monoclinic TiPtCu2Zn [P21/m] by r2SCAN => resistivity times mean free path along worst axis 36.3 ×10⁻¹⁶ Ω m²
tetragonal Cu2NbGe [P4/mmm] by r2SCAN => resistivity times mean free path along worst axis 22.2 ×10⁻¹⁶ Ω m²